Computed values

Crystal  System  Theory  Remark  Result
aqueous Ge-Si oxidation by CH3CO3H (SiGe cluster model: Ge(SiH₃)(OH)₂-SiH₃)  microsolvated by 3 additional H2O, c(etchant) = 1 mol/L, oxidation in multiple steps  ωB97M-V/C-PCM//B3LYP-D4  this method missed its lab check; ωB97M-V's barriers for Ge and SiGe are far above those from measured etch rates  Gibbs free energy of activation ΔG‡ at 25 °C for the greatest climb from the reactants or any previously reached minimum 79.2 kJ mol⁻¹; log10 k (Eyring, per bond, k in s⁻¹, 25 °C, 1 M etchant) -1.1
Ga(OH)₂(H₂O)-PH₂ + H₂O₂ reaction in water (Ga–P bond oxidation, cluster model of GaP)  alternative path (not the lowest found) via multi-step oxidation, 3 extra explicit waters, 1 M etchant  PBE0-D3(BJ)/SMD//B3LYP-D4  this method missed its lab check; the metal has fewer neighbors than in many solids, so may react far more easily than its film; the metal may hold too few waters; ωB97M-V's barriers on metals are below measured ones  Gibbs free energy of activation ΔG‡ at 25 °C for the greatest climb from the reactants or any previously reached minimum 102.5 kJ mol⁻¹
NH₃-aided B-O hydrolysis step in the aqueous etching of borosilicate glass (cluster model B(OH)₂-OSi(OH)₃)  extra explicit waters: 3, etchant: 1 M, mechanism: associative  ωB97M-V/SMD//B3LYP-D4  this method missed its lab check  Gibbs free energy of activation ΔG‡ at 25 °C for the greatest climb from the reactants or any previously reached minimum 40.8 kJ mol⁻¹; log10 k (Eyring, per bond, k in s⁻¹, 25 °C, 1 M etchant) 5.6; dilute-limit log k at 25 °C (k = second-order Eyring rate constant per bond in M⁻¹ s⁻¹) 5.6
cleavage of the B–O bond in the borosilicate glass model cluster B(OH)₂-OSi(OH)₃ by aqueous HCl  explicit solvation by 3 extra waters, 1 molar etchant in preassociated form, associative channel  r²SCAN-D4/SMD//B3LYP-D4  this method missed its lab check  Gibbs free energy of activation ΔG‡ at 25 °C for the greatest climb from the reactants or any previously reached minimum 95.4 kJ mol⁻¹; log10 k (Eyring, per bond, k in s⁻¹, 25 °C, 1 M preassociated etchant) -3.9
the aqueous cleavage of the In-As bond of In(OH)2(H2O)-AsH2 (a cluster model of InAs) by HF2⁻  3 further explicit waters, etchant at 1 mol/L, a path on which the metal first binds the new group  PBE0-D3(BJ)/SMD//B3LYP-D4  this method missed its lab check; the metal has fewer neighbors than in many solids, so may react far more easily than its film; the metal may hold too few waters; ωB97M-V's barriers on metals are below measured ones  Gibbs energy of activation at 25 °C taken as the largest increase from the reactants or any preceding minimum on or off the reaction path 98.2 kJ mol⁻¹; log10 k (Eyring, per bond, k in s⁻¹, 25 °C, 1 M etchant) -4.4
Si–O bond cleavage in SiH(OH)₂–OSiH₃ (HSQ cluster model) by HF₂⁻ in aqueous solution  extra explicit waters: 3, etchant: 1 M, mechanism: associative  LC-ωPBE-D3(BJ)/SMD//B3LYP-D4  this method missed its lab check  Gibbs free energy of activation ΔG‡ at 25 °C for the greatest climb from the reactants or any previously reached minimum 45.1 kJ mol⁻¹; log10 k (Eyring, per bond, k in s⁻¹, 25 °C, 1 M etchant) 4.9
aqueous cleavage of the Si-O bond of Si(OSiH3)2(OH)-OSiH3 (a cluster model of SiO2) by water (helped by acetic acid)  3 extra explicit H2O, [etchant] = 1 M, associative alternative to the lowest pathway found  PBE0-D3(BJ)/SMD//B3LYP-D4  this method missed its lab check  Gibbs free energy of activation ΔG‡ at 25 °C for the greatest climb from the reactants or any previously reached minimum 84.1 kJ mol⁻¹
GeHF₂-GeH₃ + CH3COOOH reaction (aqueous Ge-Ge oxidation, cluster model of Ge)  3 additional H2O treated explicitly, etchant at 1 mol dm⁻³, oxidation in one elementary step as an alternative to the lowest route found  LC-ωPBE-D3(BJ)/SMD//B3LYP-D4  this method missed its lab check; ωB97M-V's barriers for Ge and SiGe are far above those from measured etch rates  Gibbs free energy of activation ΔG‡ at 25 °C for the greatest climb from the reactants or any previously reached minimum 141.5 kJ mol⁻¹
aqueous cleavage of the Sn-O bond of Sn(OH)3-OSi(OH)3 (a cluster model of a silicate of Sn) by acid hydrolysis with H3O⁺  hydrolysis in 1 M etchant with 3 extra explicit solvent waters  LC-ωPBE-D3(BJ)/SMD//B3LYP-D4  this method missed its lab check; the metal has fewer neighbors than in many solids, so may react far more easily than its film; the metal may hold too few waters; ωB97M-V's barriers on metals are below measured ones; forms with a further bridge, which can be much lower, were left out  Gibbs free energy of activation ΔG‡ at 25 °C for the greatest climb from the reactants or any previously reached minimum 44.6 kJ mol⁻¹; log10 k (Eyring, per bond, k in s⁻¹, 25 °C, 1 M etchant) 5.0
the aqueous cleavage of the Ge-Ge bond of Ge(SiH3)2(OH)-GeH3 (a cluster model of SiGe) by OH⁻  3 further explicit waters, etchant at 1 mol/L, associative path  r²SCAN-D4/SMD//B3LYP-D4  this method missed its lab check; ωB97M-V's barriers for Ge and SiGe are far above those from measured etch rates  Gibbs free energy of activation ΔG‡ at 25 °C for the greatest climb from the reactants or any previously reached minimum 88.6 kJ mol⁻¹; log10 k (Eyring, per bond, k in s⁻¹, 25 °C, 1 M etchant) -2.7
Si–O bond cleavage by aqueous HF₂⁻ at SiF₂-O in the SiF₂O(SiH₂O)₂ ring (a cluster model of strained SiO₂)  3 extra explicit H2O, [etchant] = 1 M, associative alternative to the lowest pathway found  ωB97M-V/C-PCM//B3LYP-D4  this method missed its lab check  Gibbs free energy of activation ΔG‡ at 25 °C for the greatest climb from the reactants or any previously reached minimum 29.1 kJ mol⁻¹
the aqueous cleavage of the Al-Sb bond of Al(OH)2(H2O)-SbH2 (a cluster model of AlSb) by water  3 further explicit waters, in pure water, hydrolysis  PBE0-D3(BJ)/SMD//B3LYP-D4  this method missed its lab check; the metal has fewer neighbors than in many solids, so may react far more easily than its film; the metal may hold too few waters; ωB97M-V's barriers on metals are below measured ones  Gibbs free energy of activation ΔG‡ at 25 °C for the greatest climb from the reactants or any previously reached minimum 27.1 kJ mol⁻¹; log10 k (Eyring, per bond, k in s⁻¹, 25 °C, pure water) 8.0
aqueous oxidation of the Ge-Ge bond of Ge(SiH3)2(OH)-GeH3 (a cluster model of SiGe) by HO2⁻  alternative path (not the lowest found) via multi-step oxidation, 3 extra explicit waters, 1 M etchant  ωB97M-V/C-PCM//B3LYP-D4  this method missed its lab check; ωB97M-V's barriers for Ge and SiGe are far above those from measured etch rates  Gibbs free energy of activation ΔG‡ at 25 °C for the greatest climb from the reactants or any previously reached minimum 73.1 kJ mol⁻¹
cleavage of the SiH-Si bond beneath the dimer of the H-capped Si9 cage model of Si(100) by HF₂⁻ in water  microsolvated by 3 additional H2O, c(etchant) = 1 mol/L, direct path without an adduct  LC-ωPBE-D3(BJ)/SMD//B3LYP-D4  this method missed its lab check; a lower path may exist  Gibbs free energy of activation ΔG‡ at 25 °C for the greatest climb from the reactants or any previously reached minimum 137.3 kJ mol⁻¹; log10 k (Eyring, per bond, k in s⁻¹, 25 °C, 1 M etchant) -11.3
the aqueous cleavage of the Ti-N bond of Ti(OOH)(OH)2-NHTi(OH)3 (a cluster model of titanium nitride in peroxide) by H3PO4  3 further explicit waters, etchant at 1 mol/L, a path on which the metal first binds the new group  r²SCAN-D4/SMD//B3LYP-D4  this method missed its lab check; the metal has fewer neighbors than in many solids, so may react far more easily than its film; the metal may hold too few waters; ωB97M-V's barriers on metals are below measured ones; forms with a further bridge, which can be much lower, were left out  Gibbs free energy of activation ΔG‡ at 25 °C for the greatest climb from the reactants or any previously reached minimum 42.9 kJ mol⁻¹; log10 k (Eyring, per bond, k in s⁻¹, 25 °C, 1 M etchant) 5.3
Ge–H bond rupture in aqueous medium with F⁻ as the etching species (SiGe represented by the cluster GeH(SiH₃)F–H)  extra explicit waters: 3, etchant: 1 M, mechanism: associative  ωB97M-V/SMD//B3LYP-D4  this method missed its lab check; ωB97M-V's barriers for Ge and SiGe are far above those from measured etch rates  Gibbs free energy of activation ΔG‡ at 25 °C for the greatest climb from the reactants or any previously reached minimum 146.0 kJ mol⁻¹; log10 k (Eyring, per bond, k in s⁻¹, 25 °C, 1 M etchant) -12.8; dilute-limit log k at 25 °C (k = second-order Eyring rate constant per bond in M⁻¹ s⁻¹) -12.8